Computed values

phosphorus (P) in P2/m was studied in r2SCAN+rVV10, where its average electron effective mass equals 0.12 m0. As measured, P (black phosphorus, Cmce) has an electron mass of 0.38 m_e (single crystal, cyclotron mass, field perpendicular to ab plane, 10.4 meV, cyclotron resonance).
NbAuZnGa in Pmmm was studied in r2SCAN meta-GGA, where its Nb-4d N(EF) per eV per Nb atom equals 1.06, its Au-5d N(EF) per eV per Au atom equals 0.13, its Zn-3d N(EF) per eV per Zn atom equals 0.011, its Ga-4s N(EF) per eV per Ga atom equals 0.006 and its Ga-4p N(EF) per eV per Ga atom equals 0.096.
SrAu2Zn2 in I4/mmm was studied in r2SCAN meta-GGA, where its bandwidth of hyperbolic dispersion equals 0.00 eV and its mean ε2 over 800–2500 nm (interband only, no Drude term) equals 29.
Ba2IrH5 in I4mm was studied in r2SCAN meta-GGA, where its elastic constant C11 equals 59.5 GPa, its elastic constant C12 equals 29.9 GPa, its elastic constant C13 equals 23.8 GPa, its elastic constant C33 equals 74.6 GPa, its elastic constant C44 equals 16.4 GPa and its elastic constant C66 equals 29.7 GPa.